First-principles data

RbLuF4 in P21/m was studied in DFT (PBEsol), where its fully quasi-harmonic average linear thermal expansivity at 300 K using the PBEsol functional equals 23.9 ppm/K and its absolute ratio of negative- to positive-Grüneisen mode contributions to thermal expansion at 300 K (PBEsol) equals 0.0 %.
Tc₂LaKO₆ in Pmma was studied in hybrid DFT (HSE06), where its bandgap calculated with the HSE06 hybrid functional equals 2.75 eV.
AuLaO₂ in R3̄m was studied in r²SCAN with spin-orbit coupling, where its r²SCAN spin-splitting energy ΔE at the VBM equals 0.000 meV, its r2SCAN-calculated Rashba SOC parameter α of the VB edge equals 0.00 eV Å, its r2SCAN spin splitting at the conduction band minimum equals 0.000 meV, its r²SCAN conduction-band-edge Rashba constant equals 0.00 eV Å and its r2SCAN VBM valley splitting equals 0.000 meV.
marokite-type manganese(II,III) oxide (double counting: following, kelvin: 600) was studied in PBEsol+DMFT at 600 K, paramagnetic, where its computed energy gap of the paramagnetic state from dynamical mean-field theory equals 2.1 eV, its largest dynamically screened local magnetic moment along a single axis in the paramagnetic phase (DMFT) equals 4.8 μB and its largest DMFT instantaneous on-site magnetic moment (z component) equals 4.86 μB.